{"compound": "WRuCo2", "space_group": "P4/mmm", "system": "neutral W-on-Ru antisite, 32-atom cell, from the pure elements", "method": "SevenNet-0 (machine-learned potential)", "formation energy [eV]": 0.31}
{"compound": "BaGaSbF", "space_group": "P4/nmm", "system": "neutral interstitial N, 32-atom cell, from the pure elements", "method": "DFT-r2SCAN", "formation energy [eV]": 0.78}
{"compound": "CaPd2GeSi", "space_group": "P4/nmm", "system": "neutral Ca vacancy, 30-atom cell, from the pure elements", "method": "DFT-r2SCAN", "formation energy [eV]": 3.53}
{"compound": "Fe2NiGa", "space_group": "P4/mmm", "system": "neutral Fe-on-Ga antisite, 32-atom cell, from the pure elements", "method": "GAM", "remark": "doubtful: it includes the strain energy of another functional's geometry", "formation energy [eV]": 1.14}
{"compound": "PdNiAuIn2", "space_group": "P3m1", "system": "neutral antisite Ni on the Pd sublattice (next to 4 Au, 4 In and 3 Pd), 30-atom cell, from the pure elements", "method": "BEEF-vdW", "remark": "doubtful: it includes the strain energy of another functional's geometry", "formation energy [eV]": 0.26}
{"compound": "Mg2Sc6C", "space_group": "Fm-3m", "system": "neutral vacancy on the Mg sublattice, 36-atom cell, from the pure elements", "method": "DFT (LDA)", "remark": "doubtful: it includes the strain energy of another functional's geometry", "formation energy [eV]": 2.38}
{"compound": "AuCuSi2", "space_group": "P2/m", "system": "neutral antisite Si on the Au sublattice, 32-atom cell, from the pure elements", "method": "DFT-r2SCAN", "formation energy [eV]": 1.92}
{"compound": "Mg2Hg2ZnS5", "space_group": "Cm", "system": "neutral vacancy on the S sublattice (next to 1 Hg, 1 Mg and 2 Zn), 30-atom cell, from the pure elements", "method": "DFT (LDA)", "remark": "doubtful: it includes the strain energy of another functional's geometry", "formation energy [eV]": 2.82}
{"compound": "Cs2SnCl2I2", "space_group": "I4/mmm", "system": "neutral antisite Sn on the I sublattice, 35-atom cell, from the pure elements", "method": "WC", "remark": "doubtful: it includes the strain energy of another functional's geometry", "formation energy [eV]": 4.36}
{"compound": "ZrPdIn2", "space_group": "P4/mmm", "system": "neutral native In interstitial, 32-atom cell, from the pure elements", "method": "PET-OMat-S (machine-learned potential)", "formation energy [eV]": 4.21}
{"compound": "NaHF2 (sodium hydrogen difluoride)", "space_group": "Pnnm", "system": "neutral vacancy on the Na sublattice, 32-atom cell, from the pure elements", "method": "DFT (LDA)", "remark": "doubtful: it includes the strain energy of another functional's geometry", "formation energy [eV]": 7.39}
{"compound": "vacancy-ordered double perovskite potassium hexachlorotitanate", "system": "neutral vacancy on the Cl sublattice, 36-atom cell, from the pure elements", "method": "DFT-HSE06", "remark": "doubtful: it includes the strain energy of another functional's geometry", "formation energy [eV]": 1.96}
{"compound": "Ti4ZnN2", "space_group": "Cmcm", "system": "neutral interstitial C, 42-atom cell, from the pure elements", "method": "r2SCAN+D3(BJ)", "formation energy [eV]": 1.13}
{"compound": "GeBiSbTe4", "space_group": "P2", "system": "neutral Sb interstitial, 28-atom cell, from the pure elements", "method": "DFT-r2SCAN", "formation energy [eV]": 0.15}
{"compound": "Ca2Pd3AgAs4", "space_group": "P-4m2", "system": "neutral antisite As on the Ca sublattice, 40-atom cell, from the pure elements", "method": "DFT-HSE06", "remark": "doubtful: it includes the strain energy of another functional's geometry", "formation energy [eV]": 3.89}
{"compound": "InGa6AlN8", "space_group": "F-43m", "system": "neutral vacancy on the Ga sublattice, 32-atom cell, from the pure elements", "method": "DFT-r2SCAN", "remark": "doubtful", "formation energy [eV]": 7.14}